Formula & Space group & Case & Method & Remark & Result \\
\hline
single Al atom inserted into an amorphous SiCN:H network with 39 at.% H & - & net charge 0, mean of per-cell minimum-energy sites & r2SCAN+rVV10 on r2SCAN geometries & not checked against measurements; the glass is a bond-switching model; charge or spin leaves the guest in some cells & E_sol (ref. bulk Al) 0.66 eV; solution energy relative to a free Al atom -3.08 eV \\
nitrided SiO₂ layer on the basal faces of 4H-SiC & - & Si atom (bonded to 2 O at 1.65 to 1.67 Å, 1 N at 1.77 Å and 1 Si at 2.32 Å; 1.5 Å from the defect's centre; 2.4 Å into the amorphous SiO2 from the interface at the Si face (0001) of 4H-SiC) at an O vacancy (charge 0; 3.0 Å into the amorphous SiO2 from the interface at the Si face (0001) of 4H-SiC) in a stack & r2SCAN ΔSCF on HSE06 geometries & atoms' shifts narrowly missed their lab check; one small model of the interface; the frozen core made Si's shifts 12% too large in test molecules; includes this model's interface dipole & E_B(Si 2p) − ⟨E_B⟩(Si 2p inside defect-free 4H-SiC) 1.24 eV \\
the reaction Ta((CH3)3CN)(N(CH3)2)3* → Ta(N(CH3)2)3* + (CH3)3CN* on Al-terminated Al3Ta(110) & - & - & rev-vdW-DF2 & this method puts whole depositions too far uphill & ΔE_rxn (species adsorbed separately) -0.16 eV \\
Ru(CH₂CHCH₂)(CH₂CHCH)* → Ru(CH₂CHCH₂)* + CH₂CHCH* on Ru(0001) & - & - & RPBE//rev-vdW-DF2 & - & forward barrier E_a,fwd, referenced to the adsorbed reactant 0.17 eV \\
NH₂-terminated AlN(0001) with NH₃ replacing NH₂ on one in four of the top Al atoms & - & Br atom (no bond to the surface; accepting 3 H bonds from N) of reacted HBr (split into Br (with no bond to the surface) and H (on N)), θ = 1.00 nm⁻² & r2SCAN+rVV10 & the slab has an unscreened polarization field; other products may be lower & shortest H-bond length H···A (accepted from N) 2.17 angstrom; height above the topmost non-hydrogen atom of the adsorbate-free surface 2.6 angstrom \\
the aqueous cleavage of the Si-O bond of Si(NH2)(OH)2-OSiH3 (a cluster model of silicon oxynitride) by water & - & 3 further explicit waters, in pure water, associative path & B3LYP-D4/C-PCM & this method missed its lab check; probably overstates the barrier, as another protonated group would leave first & rise in G at 25 °C evaluated between the same two points as the ωB97M-V barrier 55.0 kJ/mol \\
O vacancy near the interface of HfO₂ on SiO₂ on Si(001) & - & 2.6 Å into the amorphous SiO2 from interface 3, the second interface of SiO2 with HfO2, at a site bonded to 1 Hf + 1 Si & DFT-HSE06 & one site in one model; this method missed its lab check & a_iso (29Si, atom with the most spin, q = +1) -645.3 MHz \\
gas-phase dissociation TiCl3(OPh) → TiCl2(OPh) + Cl & - & - & B2GP-PLYP-D3(BJ)//ωB97X-D3(BJ) & not checked against measurements & bond dissociation energy at 0 K 4.12 eV \\
reaction CH3OH* → CH3* + OH* on Rh(111) precovered with 1.9 acac per nm² & - & 1.57 nm² cell, acac: acetylacetonate & rev-vdW-DF2 & - & TS C···O distance (bond cleavage) 1.97 angstrom; abs(ν_imag) at the TS, rigid slab 573 cm-1; total net Bader charge of the adsorbed species in the TS geometry -0.10 e; ZPVE correction to the forward barrier height -0.12 eV \\
nickel monosilicide(100) surface & Pnma & MnP-type structure, axes b < a < c, 15.3 Å slab, cut between atomic planes 0.87 Å apart, with Ni outermost on one side and Si on the other, reconstructed in a cell of 5.56 × 6.69 Å, on the side cut with Si outermost, for the Ni atom 1.76 Å below the outermost atom & DFT-r2SCAN & r2SCAN probably overstates the clean faces' magnetism & q_Bader -0.65 e; nearest Ni–Si separation 2.248 angstrom \\
clean W(110) & - & reaction HfCl4 → HfCl3* + Cl* at a full inhibitor layer of 1-hexene (bound by BuCHCH2 → C6H11* + ½ H2; 3.4 per nm²), less one molecule per cell,, A = 1.48 nm², P = 10 Pa & transition-state theory on rev-vdW-DF2//r2SCAN+rVV10 & not checked against measurements; from a constrained structure, not a true saddle; the inhibitors move aside, over an unknown barrier; the product can fall back, so it assumes a further step that takes 1 s; the top may be a constrained point on the way into the layer; with estimated vibrations & log10 of net reaction events per site per second at 150 °C, disregarding competing reactions 1.2; log10 of net reaction events per site per second at 250 °C, disregarding competing reactions -1.7; log10 of net reaction events per site per second at 350 °C, disregarding competing reactions -3.7 \\
clean Mo(110) & - & reaction MoCl5 → MoCl4* + Cl* at a full inhibitor layer of acetic acid (bound by AcOH → C2H3O* + O* + ½ H2; 3.9 per nm²), less one molecule per cell,, A = 1.54 nm² per cell & rev-vdW-DF2//r2SCAN+rVV10 & not checked against measurements; its electronic state is in doubt; the inhibitors move aside, over an unknown barrier & ΔE, separated reactants → adsorbed products -4.15 eV \\